Calculated properties

formula  method  remark  result
LaScO3–KTaO3 heterointerface (substrate: BiSc0.75Lu0.25O3(001))  a dielectric-dependent hybrid + spin-orbit coupling  this method failed a lab check: barrier for electrons  conduction-band offset (KTaO3 minus LaScO3) -2.460 eV
I-42d ZnSiAs2(101)/I-42d ZnGeP2(101) interface, lattice match 2  r2SCAN+rVV10  -  work of separation 2.06 J/m^2; shortest interatomic distance across the interface 2.26 angstrom; interfacial dipole step Δ_dip -0.10 eV
C2/c Pd5B2(100) on I-42d CuAlSe2(103)  r2SCAN+rVV10  this method failed a lab check: work of separation  work of separation 1.72 J/m^2
Ge(001) with a Fe3Sn overlayer  r2SCAN with HSE06 band edges  this method failed its lab check  barrier height ΦBn 0.56 eV; barrier height ΦBp 0.09 eV